Calculated properties

Compound, Symmetry, Case, Method, Result
triclinic Ni₈PdAuSn₂, P1̄, -, PET-OMat-S (machine-learned potential), G_VRH 52.25 GPa; modulus of elasticity (Hill average) 141.8 GPa; highest Γ-point phonon frequency of the simulation cell 243.7 cm^-1; mixing enthalpy with respect to C2/m Ni₄AuSn and C2/m Ni₄PdSn 1.048 meV/atom; ν_VRH 0.357; longitudinal sound speed in the polycrystalline material 4.707 km/s
Sr2Pt8SbP11, P1, -, r²SCAN, density 9.231 g cm⁻³; mean nearest-neighbor separation 2.343 Å; lattice parameter along the a axis 5.824 Å; unit cell dimension b 5.836 Å; unit-cell edge length c 11.65 Å; mean Sb–neighbor distance (4 nearest neighbors) 2.524 Å
rhombohedral LiLuTe₂(112̄0), R3̄m, 14.7-Å-thick slab, HISS+SOC, ionization potential 5.26 eV
LiCoSO4F, P-1, "Fe substituting for Co (site 1 of 2), 1 in 4", HSE06, energy of substitution -0.13 eV
orthorhombic ZrTi₂GeO₈(1 0 0), Cmm2, 9.7-Å-thick slab, HSE06, ionization potential 8.48 eV
tetragonal CaY₂Au₃, P4/mmm, "nickel at the gold position (14-fold site), substituted fraction x = 1/12", r2SCAN+rVV10, average DOS within approximately ±0.4 eV of the Fermi level 0.563 states/eV per atom
ScGa5Al2N8, Cm, "Fe substituting for Ga (site 5 of 5), 1 in 10", GGA-PBEsol, energy of substitution 2.24 eV
tetragonal Mg₂PbSiP₄, I4̄, -, B3LYP, mixing enthalpy with respect to I4̄2d MgSiP₂ and I4̄2d MgPbP₂ 6.738 meV/atom